First-principles data

[r2SCAN] Pb4Se3Te (Cmmm), neutral Se-on-Pb antisite (next to 4 Se and 2 Te), 32-atom cell: mean outward NN displacement Δr around the defect = 0.039 Å, largest displacement magnitude among host-lattice atoms = 0.300 Å
[r2SCAN] Cs₃H₂F (P-3m1, no. 164), V_Cs⁰ center (next to 6 H), 24-atom cell: mean outward NN displacement Δr around the defect = 0.205 Å, largest displacement magnitude among host-lattice atoms = 0.212 Å
[r2SCAN] Ca₃LaSn₁₂ (P4/mmm, no. 123), V_Sn⁰ center (site 1 of 5), 32-atom cell: mean outward NN displacement Δr around the defect = -0.039 Å, largest displacement magnitude among host-lattice atoms = 0.220 Å
[r2SCAN] AuNbS₃ (Cmcm, no. 63), V_Au⁰ center, 30-atom cell: mean outward NN displacement Δr around the defect = 0.036 Å, largest displacement magnitude among host-lattice atoms = 0.045 Å
[PBEsol] MgRhCo2C (P4/mmm), neutral Mg-on-Rh antisite, 30-atom cell: mean outward NN displacement Δr around the defect = 0.056 Å, largest displacement magnitude among host-lattice atoms = 0.084 Å
[r2SCAN] MnFe₂PtNi₁₂ (I4/mmm, no. 139), V_Fe⁰ center, 32-atom cell: mean outward NN displacement Δr around the defect = -0.025 Å, largest displacement magnitude among host-lattice atoms = 0.038 Å
[r2SCAN] Ti₃Ta₄SiC₄ (P3m1, no. 156), Si_C⁰ center (site 2 of 4), 48-atom cell: mean outward NN displacement Δr around the defect = 0.150 Å, largest displacement magnitude among host-lattice atoms = 0.160 Å
[r2SCAN] ordered In₀.₅Ga₀.₂₅Al₀.₂₅P (Amm2, no. 38), V_In⁰ center, 32-atom cell: mean outward NN displacement Δr around the defect = -0.177 Å, largest displacement magnitude among host-lattice atoms = 0.238 Å